DFT results

compound & case & method & remark & result \\
\hline
polar dissociation InCl$_2$(NC$_4$H$_8$) + e⁻ → Cl⁻ + InCl(NC$_4$H$_8$)⁺ (weakly associated fragments) + e⁻ in the gas phase & ligand: pyrrolidino & ωB97M-V//ωB97X-D3(BJ) & not checked against measurements & thermodynamic threshold (T = 0 K) 4.97 eV \\
substitutional Cl on the O site in amorphous In-Ga-O (In:Ga = 1:1) & on a threefold-coordinated O site with Ga (1.84, 1.86 Å) and In (2.08 Å) neighbors in the pristine host & HSE06 (relaxed in HSE06) & a learned potential made the glass; not checked against measurements; one site in one model; the ion has left its site, so it's more like an interstitial near a neutral vacancy; includes a lasting rearrangement of the glass & charge-state transition level (+1/−1) under the CBM -1.04 eV \\
breaking of the Si-O bond in a cluster model of SiO$_2$, Si(OH)$_2$F-OSi(OH)$_3$, on reaction with OH⁻ in the aqueous phase & no further explicit waters, etchant at 1 mol/L, associative path & PBE0-D3(BJ)/SMD//B3LYP-D4 & this method missed its lab check; with so few waters the separated reactants lie too high, so the etchant seems too reactive & G$_{rel}$ of the reactant complex (RC) at 25 °C, with the infinitely separated reactants set to zero -83.8 kJ mol⁻¹; ΔG$_{TS1}$ referenced to the separate reactants (Si–O bond making and H transfer, T = 25 °C) -47.0 kJ mol⁻¹; ΔG(separated reactants → intermediate adduct) at 25 °C -83.2 kJ mol⁻¹; ΔG$_{TS2}$ relative to the free reactants (Si-O breaking, T = 25 °C) -46.9 kJ mol⁻¹; Gibbs free energy of the product complex relative to the separated reactants at 25 °C -67.3 kJ mol⁻¹ \\
dissociative attachment process e + ZrCl$_2$(OH)$_2$ → Cl + ZrCl(OH)$_2$⁻ in the gas phase & - & B2GP-PLYP-D3(BJ)//ωB97X-D3(BJ) & not checked against measurements & thermodynamic threshold (T = 0 K) 4.45 eV \\